Computed values

Q: What does DFT (r2SCAN) give for TaMn2B4 (Immm, orthorhombic)?
A: The density is 8.99 g/cm³, the energy above competing phases is -13 meV/atom, the cohesive energy is 6.20 eV/atom and the states at Fermi level is 0.24 per eV per atom.

Task: estimate the DFT (r2SCAN) result for AgHg3 (Pm-3m, cubic).
Answer: density 13.46 g/cm³, energy above competing phases 101 meV/atom, cohesive energy 0.96 eV/atom and states at Fermi level 0.34 per eV per atom

Task: estimate the DFT (r2SCAN) result for NiBi2Se (R-3m, rhombohedral).
Answer: density 9.26 g/cm³, energy above competing phases 58 meV/atom, cohesive energy 3.08 eV/atom and states at Fermi level 0.34 per eV per atom

Q: What does r2SCAN+rVV10 give for LiAgO (I4/mmm, tetragonal)?
A: The density is 5.58 g/cm³, the energy above competing phases is 9 meV/atom and the cohesive energy is 3.67 eV/atom.

Task: estimate the r2SCAN+rVV10 result for Tl5Se2Br (I4/mcm, tetragonal).
Answer: density 8.71 g/cm³, energy above competing phases -13 meV/atom and cohesive energy 2.90 eV/atom

Task: estimate the r2SCAN+rVV10 result for K2PtSn2 (Cmmm, orthorhombic).
Answer: density 5.64 g/cm³, energy above competing phases 76 meV/atom, cohesive energy 3.34 eV/atom and states at Fermi level 0.33 per eV per atom

Q: What does DFT (r2SCAN) give for Rb6TlPb8 (R-3, rhombohedral)?
A: The density is 5.69 g/cm³, the energy above competing phases is 46 meV/atom, the cohesive energy is 2.21 eV/atom and the states at Fermi level is 0.12 per eV per atom.

Q: What does optB86b-vdW give for Zn5Te4I2 (P-4m2, tetragonal)?
A: The density is 5.33 g/cm³ and the energy above competing phases is 3 meV/atom.

Task: estimate the r2SCAN+rVV10 result for Ag2SnBr6 (Cm).
Answer: density 5.28 g/cm³, energy above competing phases 64 meV/atom and cohesive energy 2.63 eV/atom

Task: estimate the rev-vdW-DF2 result for Se5S (P2/c, monoclinic).
Answer: density 4.78 g/cm³ and energy above competing phases 70 meV/atom

Q: What does DFT (r2SCAN) give for sodium metaaluminate (NaAlO2) (Fd-3m, cubic)?
A: The density is 2.17 g/cm³.
In experiments on NaAlO2 (β, Pna21), the density is 2.74 g/cm³.

Task: estimate the DFT (r2SCAN) result for Sc3Ti2N5 (I4/mmm, tetragonal).
Answer: density 4.74 g/cm³, energy above competing phases 29 meV/atom, cohesive energy 6.60 eV/atom and states at Fermi level 0.24 per eV per atom